When the (010) surface of CrGa2Sb2 (Ibam) (11.7 Å film) is calculated with PBEsol, the electronic density of states near the Fermi level (within about 0.2 eV) is 0.142 states/eV per atom and the maximum site-projected spin moment is 1.977 μ_B. We ran PBEsol on a (100)-oriented film of CaPdAgSi₂ (about 10 Å thick) and found that its electronic density of states near the Fermi level (within about 0.2 eV) is 0.522 states/eV per atom. We ran MS0 on a (10-10) film of Y2Pt4InAl (about 8 Å thick, with Ni for the outermost Pt) and found that its electronic density of states near the Fermi level (within about 0.2 eV) is 0.642 states/eV per atom. When NbMoCo₄(10-10) surface (P-3m1) (8.1 Å film) is calculated with HSEsol, the electronic density of states near the Fermi level (within about 0.2 eV) is 0.345 states/eV per atom and the electron spin polarization in an energy window around EF is 24.93 %. We ran WC on TaRh₃ (P6₃/mmc) and found that its electronic density of states near the Fermi level (within about 0.2 eV) is 0.668 states/eV per atom. When Ti₂Rh(001) surface (I4/mmm) (4.8 Å film) is calculated with HSE06, the electronic density of states near the Fermi level (within about 0.2 eV) is 1.001 states/eV per atom. We ran PBEsol on Ca₂Pd₂Ge(010) surface (C2/c) (11.2 Å film) and found that its electronic density of states near the Fermi level (within about 0.2 eV) is 0.517 states/eV per atom. We ran PBEsol on AgAl₆ (I4/mmm) and found that its electronic density of states near the Fermi level (within about 0.2 eV) is 0.361 states/eV per atom. When the (11-20) surface of NiCuSn6 (R-3) (9.3 Å film) is calculated with MGGAC (remark: doubtful), the electronic density of states near the Fermi level (within about 0.2 eV) is 0.298 states/eV per atom. When Ba₂AgSi(11-20) surface (R3m) (4.6 Å film) is calculated with r2SCAN+SOC (remark: doubtful), the electronic density of states near the Fermi level (within about 0.2 eV) is 0.667 states/eV per atom. When VGaO₂ (R-3m) is calculated with r2SCAN+rVV10, the electronic density of states near the Fermi level (within about 0.2 eV) is 0.618 states/eV per atom and the average Fermi velocity is 2.873 10⁵ m/s. We ran r2SCAN+SOC on Ti₅In₄Al(101) surface (P4/mmm) (11.6 Å film) and found that its electronic density of states near the Fermi level (within about 0.2 eV) is 0.819 states/eV per atom. We ran PBEsol on MgTaRh₂(100) surface (I4/mmm) (6.3 Å film) and found that its electronic density of states near the Fermi level (within about 0.2 eV) is 0.934 states/eV per atom. We ran HSEsol+SOC on Ta₅Ru(110) surface (P4/mmm) (9.1 Å film) and found that its electronic density of states near the Fermi level (within about 0.2 eV) is 0.775 states/eV per atom. We ran HSE12 on Zr₅In₃(110) surface (Fmmm) (5.1 Å film) and found that its electronic density of states near the Fermi level (within about 0.2 eV) is 0.659 states/eV per atom. When WV₂IrO₈(010) surface (Imm2) (9.9 Å film) is calculated with vdW-DF-C09, the electronic density of states near the Fermi level (within about 0.2 eV) is 0.366 states/eV per atom, the electron spin polarization in an energy window around EF is 94.14 % and the maximum site-projected spin moment is 1.170 μ_B. When LaRuCo₂(11-20) surface (R3m) (4.1 Å film) is calculated with r2SCAN+rVV10, the electronic density of states near the Fermi level (within about 0.2 eV) is 0.665 states/eV per atom, the electron spin polarization in an energy window around EF is -29.05 % and the maximum site-projected spin moment is 2.074 μ_B. When TaSi₂C₃(110) surface (Cmc2₁) (14.7 Å film) is calculated with HSE06, the electronic density of states near the Fermi level (within about 0.2 eV) is 0.249 states/eV per atom. When Ta₅Fe(101) surface (P4/mmm) (6.0 Å film) is calculated with PBEsol, the electronic density of states near the Fermi level (within about 0.2 eV) is 1.030 states/eV per atom and the maximum site-projected spin moment is 0.000 μ_B. We ran HSE06 on CaPtGa(11-20) surface (P-6m2) (8.6 Å film) and found that its electronic density of states near the Fermi level (within about 0.2 eV) is 0.477 states/eV per atom. When a (110)-oriented film of TiV₅ (about 14 Å thick ({211} on the underlying cubic axes)) is calculated with HSE06, the electronic density of states near the Fermi level (within about 0.2 eV) is 0.919 states/eV per atom. When CrWCN(11-20) surface (P3m1) (8.4 Å film) is calculated with optB86b-vdW, the electronic density of states near the Fermi level (within about 0.2 eV) is 0.399 states/eV per atom. We ran HSE06 on Ta₆W₅Ru(001) surface (Immm) (13.6 Å film) and found that its electronic density of states near the Fermi level (within about 0.2 eV) is 0.564 states/eV per atom. When the (11-20) surface of SrPd2Al (R-3m) (8.7 Å film) is calculated with r2SCAN+rVV10, the electronic density of states near the Fermi level (within about 0.2 eV) is 0.498 states/eV per atom. When the (111) surface of V (Im-3m) (16.2 Å film) is calculated with HSE12, the electronic density of states near the Fermi level (within about 0.2 eV) is 0.870 states/eV per atom. When the (11-20) surface of Sc3O (P6322) (11.1 Å film) is calculated with r2SCAN, the electronic density of states near the Fermi level (within about 0.2 eV) is 1.128 states/eV per atom. When Mg₃PtAl₃Ge₂(10-10) surface (P-62m) (5.8 Å film) is calculated with LDA, the electronic density of states near the Fermi level (within about 0.2 eV) is 0.404 states/eV per atom. When a (001)-oriented film of AuCuIn (about 14 Å thick (on the ordered crystal's own axes), with Al for the outermost In) is calculated with PBEsol (remark: doubtful), the electronic density of states near the Fermi level (within about 0.2 eV) is 0.340 states/eV per atom. When an atomically thin sheet of Nb₂WS₆ (C2/m) (1 layer) is calculated with r2SCAN+rVV10+SOC (remark: doubtful), the electronic density of states near the Fermi level (within about 0.2 eV) is 0.331 states/eV per atom. We ran HSE06 on VPd₃(0001) surface (P6₃/mmc) (6.6 Å film) (remark: doubtful: the cells may be in different spin or electronic states, so their differences needn't come from the stated change) and found that its electronic density of states near the Fermi level (within about 0.2 eV) is 0.325 states/eV per atom, its electron spin polarization in an energy window around EF is 36.60 % and its maximum site-projected spin moment is 2.178 μ_B. When Ti₄MoBi(010) surface (C2/m) (5.1 Å film) is calculated with r2SCAN+SOC, the electronic density of states near the Fermi level (within about 0.2 eV) is 1.076 states/eV per atom. We ran HSE06 on Ag₃Cu(11-20) surface (P-6m2) (5.6 Å film) and found that its electronic density of states near the Fermi level (within about 0.2 eV) is 0.315 states/eV per atom.